First-principles data

barium strontium tantalum oxide (Ba$_{2}$SrTaO$_{6}$) (P2$_{1}$/c), F$_{O}$ (site 2 of 3), site fraction 1/24; HSE; substitutional energy -4.54 eV
Mg$_{5}$PdZn$_{2}$ intermetallic (Fmmm), Ni$_{Pd}$, site fraction 1/4; HSE; substitutional energy 1.75 eV
Sc3Cu2Zn3 (P-62m), Ga substituting for Zn, 1 in 9; vdW-DF-C09 (remark: doubtful: it includes the strain energy of another functional's geometry); substitutional energy -0.67 eV
Mn$_{6}$FeCo intermetallic (P4/mmm), Cu$_{Co}$, site fraction 1/4; MACE-MPA-0 (machine-learned potential); substitutional energy 1.17 eV
Sr2ZrAlO6 (Fm-3m), W substituting for Zr, 1 in 4; GGA-PBEsol; substitutional energy -1.10 eV
Nb2Tl5S4Cl9 (Immm), Cd substituting for Tl (6-fold site), 1 in 10; r²SCAN; substitutional energy 1.13 eV
ordered LiIn$_{0.5}$Ga$_{0.5}$Se$_{2}$ (I-4), Pb$_{Ga}$, site fraction 1/5; vdW-DF-cx (remark: doubtful: it includes the strain energy of another functional's geometry); substitutional energy 1.52 eV
antiferroelectric sodium cyanide, O$_{N}$, site fraction 1/16; HSE; substitutional energy -0.12 eV
calcium rhodium platinum silicide (Ca$_{2}$RhPt$_{3}$Si$_{4}$) (C222), As$_{Si}$ (site 3 of 3), site fraction 1/12; r2SCAN+rVV10; substitutional energy 0.44 eV
iron aluminum boride (FeAl$_{2}$B$_{2}$) (P4/mbm), Ge$_{Al}$, site fraction 1/16; MACE-MPA-0 (machine-learned potential); substitutional energy 1.89 eV
Sr2Hf3S8 (C2/m), Cl substituting for S (site 1 of 3), 1 in 16; GGA-PBEsol; substitutional energy 0.24 eV
Bi$_{2}$GeO$_{5}$ (Cm), N$_{O}$ (site 3 of 4), site fraction 1/20; LDA (remark: doubtful: it includes the strain energy of another functional's geometry); substitutional energy 4.65 eV